## MoCl5 adsorbed on amorphous SiO2 with 2.1 OSiMe3 and 2.1 OH per nm², molecular adsorption, coverage 0.69 nm⁻²
r2SCAN+rVV10 results
remark: not checked against measurements; distant slab atoms move, so it may depend on the cell's size; one small patch, and a learned potential made the glass; the surface is metastable, as it has a lower form
binding energy to the surface (negative if bound): -0.88 eV

## Si2Cl6 on chlorinated m-HfO2(-111) with 2.3 on-top and 6.9 bridge-bonded Cl per nm², molecular adsorption, coverage 0.76 nm⁻²
r2SCAN+rVV10 results
remark: not checked against measurements
binding energy to the surface (negative if bound): -0.46 eV

## NH3 adsorbed on Ru(0001) precovered with 2.9 tmm per nm², 1.02 nm² cell, tmm: trimethylenemethane
RPBE//rev-vdW-DF2 results
remark: the same calculation in rev-vdW-DF2 missed its lab check on clean surfaces
ΔE_ads (negative for stable adsorption): 0.65 eV
ΔΔE_ads vs. clean surface (positive = weaker binding): 1.29 eV

## H2O-adsorbed fluorinated α-Al2O3(1-102) slab with 8.2 terminal and 8.2 bridging F per nm², molecular adsorption, coverage 0.82 nm⁻²
r2SCAN+rVV10 results
remark: not checked against measurements; the surface is metastable, as it has a lower form; a bond of the surface opens
binding energy to the surface (negative if bound): -1.96 eV

## HCl on mono-F-terminated Si(100)-(2×1), both dimer atoms carrying one F each, molecular adsorption, coverage 0.85 nm⁻²
CCSD(T)-corrected RPA+rSE//r2SCAN+rVV10 results
remark: not checked against measurements
binding energy to the surface (negative if bound): -0.19 eV